First-principles data

Calculations on Cu2CdSiSe2Te2 (space group No. 1) with HSE06 yield a calculated bandgap energy of 1.39 eV.
With HISS, we obtain for trititanium aluminide(10-11) (space group No. 194) (d_slab = 16.8 Å) a calculated bandgap energy of 0.00 eV. In experiments on bulk Ti3Al (P63/mmc), the band gap is 0 eV (metallic, no gap).
With HSEsol, we obtain for ScPbIO6(11-20) (space group No. 149) (d_slab = 5.4 Å) a calculated bandgap energy of 3.45 eV.
With HSE06, we obtain for V2MoAu(101) (space group No. 129) (d_slab = 9.0 Å) a calculated bandgap energy of 0.00 eV.